Formula; Symmetry; Theory; Remark; Result
Cd2Zn2Te3Se; C2; r²SCAN+rVV10 and r²SCAN; signs depend on the cell's orientation; "piezoelectric stress coefficient e14 0.01 C m⁻²; piezoelectric stress coefficient e16 -0.05 C m⁻²; piezoelectric stress coefficient e21 -0.06 C m⁻²; piezoelectric stress coefficient e22 -0.02 C m⁻²; piezoelectric stress coefficient e23 0.04 C m⁻²; piezoelectric stress coefficient e25 0.04 C m⁻²"
La₅Gd₃O₁₂; P1; r²SCAN and HSE06; signs depend on the cell's orientation; "piezoelectric stress coefficient e11 -0.12 C m⁻²; piezoelectric stress coefficient e12 -0.04 C m⁻²; piezoelectric stress coefficient e13 -0.06 C m⁻²; piezoelectric stress coefficient e14 0.00 C m⁻²; piezoelectric stress coefficient e15 0.00 C m⁻²; piezoelectric stress coefficient e16 -0.01 C m⁻²"
Cu₂HgSiTeS₃; Cm; DFT-r2SCAN; signs depend on the cell's orientation; "piezoelectric stress coefficient e31 0.15 C m⁻²; piezoelectric stress coefficient e32 0.15 C m⁻²; piezoelectric stress coefficient e33 0.08 C m⁻²; piezoelectric stress coefficient e35 0.01 C m⁻²"
TlV₅S₈; Cm; r²SCAN and PBEsol+U; signs depend on the cell's orientation; "piezoelectric stress coefficient e11 0.16 C m⁻²; piezoelectric stress coefficient e12 0.12 C m⁻²; piezoelectric stress coefficient e13 -0.12 C m⁻²; piezoelectric stress coefficient e15 -0.03 C m⁻²; piezoelectric stress coefficient e24 -0.17 C m⁻²; piezoelectric stress coefficient e26 0.19 C m⁻²"
AuAsSe; Pca2₁; r²SCAN+rVV10 and r²SCAN; signs depend on the cell's orientation; "piezoelectric stress coefficient e15 0.01 C m⁻²; piezoelectric stress coefficient e24 0.18 C m⁻²; piezoelectric stress coefficient e31 -0.10 C m⁻²; piezoelectric stress coefficient e32 0.10 C m⁻²; piezoelectric stress coefficient e33 0.22 C m⁻²"
YWO4; C2; r²SCAN+U and HSE06; signs depend on the cell's orientation; "piezoelectric stress coefficient e34 0.74 C m⁻²; piezoelectric stress coefficient e36 -0.37 C m⁻²"
NiMnP₂O₇; C2; r²SCAN+U and HSE06; signs depend on the cell's orientation; "piezoelectric stress coefficient e34 -0.52 C m⁻²; piezoelectric stress coefficient e36 -0.48 C m⁻²"
ZnAl₂SeS₃; P1; DFT-r2SCAN; signs depend on the cell's orientation; "piezoelectric stress coefficient e11 0.01 C m⁻²; piezoelectric stress coefficient e12 0.02 C m⁻²; piezoelectric stress coefficient e13 0.03 C m⁻²; piezoelectric stress coefficient e14 -0.13 C m⁻²; piezoelectric stress coefficient e15 -0.01 C m⁻²; piezoelectric stress coefficient e16 0.00 C m⁻²"
ZnGa₂Se₂S₂; P1; DFT-r2SCAN; signs depend on the cell's orientation; "piezoelectric stress coefficient e21 -0.01 C m⁻²; piezoelectric stress coefficient e22 0.01 C m⁻²; piezoelectric stress coefficient e23 0.00 C m⁻²; piezoelectric stress coefficient e24 -0.02 C m⁻²; piezoelectric stress coefficient e25 -0.08 C m⁻²; piezoelectric stress coefficient e26 0.02 C m⁻²"
24R-SiC; -; DFT-r2SCAN; signs depend on the cell's orientation; "piezoelectric stress coefficient e15 0.03 C m⁻²; piezoelectric stress coefficient e22 0.02 C m⁻²; piezoelectric stress coefficient e31 0.01 C m⁻²; piezoelectric stress coefficient e33 0.00 C m⁻²"
TeSO4; Cc; DFT-r2SCAN; signs depend on the cell's orientation; "piezoelectric stress coefficient e11 -2.30 C m⁻²; piezoelectric stress coefficient e12 -0.50 C m⁻²; piezoelectric stress coefficient e13 -1.52 C m⁻²; piezoelectric stress coefficient e15 -1.65 C m⁻²; piezoelectric stress coefficient e24 -0.13 C m⁻²; piezoelectric stress coefficient e26 -0.34 C m⁻²"
NbFeSb half-Heusler; -; DFT-r2SCAN; signs depend on the cell's orientation; piezoelectric stress coefficient e14 -2.09 C m⁻²
LiNbO3-type FeScO₃; -; r²SCAN+U and HSE06; signs depend on the cell's orientation; "piezoelectric stress coefficient e15 -0.45 C m⁻²; piezoelectric stress coefficient e22 -0.10 C m⁻²; piezoelectric stress coefficient e31 -0.57 C m⁻²; piezoelectric stress coefficient e33 -1.35 C m⁻²"
YAgTeSe; P2₁; r²SCAN+rVV10 and r²SCAN; signs depend on the cell's orientation; "piezoelectric stress coefficient e14 0.48 C m⁻²; piezoelectric stress coefficient e16 -0.04 C m⁻²; piezoelectric stress coefficient e21 -0.05 C m⁻²; piezoelectric stress coefficient e22 -0.04 C m⁻²; piezoelectric stress coefficient e23 0.23 C m⁻²; piezoelectric stress coefficient e25 0.00 C m⁻²"
Zn₂GaSbO₆; R3; DFT-r2SCAN; signs depend on the cell's orientation; "piezoelectric stress coefficient e11 -0.11 C m⁻²; piezoelectric stress coefficient e14 0.02 C m⁻²; piezoelectric stress coefficient e15 -0.17 C m⁻²; piezoelectric stress coefficient e22 0.05 C m⁻²; piezoelectric stress coefficient e31 -0.17 C m⁻²; piezoelectric stress coefficient e33 0.67 C m⁻²"
Ca₂GaAlO₅; Ima2; DFT-r2SCAN; signs depend on the cell's orientation; "piezoelectric stress coefficient e15 -0.37 C m⁻²; piezoelectric stress coefficient e24 -0.01 C m⁻²; piezoelectric stress coefficient e31 -0.58 C m⁻²; piezoelectric stress coefficient e32 -0.18 C m⁻²; piezoelectric stress coefficient e33 0.76 C m⁻²"